{"formula": "Gd3ZnGaS7", "sg": "P63", "xc": "PBE+U", "largest spin moment on one atom [μB]": 6.860}
{"formula": "Sc2SbAsSe3Te3", "case": "sheet", "xc": "PET-MAD-S 1.6 (machine-learned potential)", "formation energy [eV/atom]": -0.8}
{"formula": "LiYInP2", "sg": "Pmmm, no. 47", "xc": "PBEsol", "remark": "without LO-TO splitting", "highest zone-center phonon [cm-1]": 408}
{"formula": "Bi5AsSe4Te5", "sg": "P3m1", "xc": "r²SCAN+D3(BJ)", "volume [Å³/atom]": 31}